Calculated properties

compound  space group  theory  remark  highest optical phonon frequency at Γ [cm^-1]
Mg3Hf2ZrN6  C2/m, monoclinic  r2SCAN meta-GGA  without LO-TO splitting  655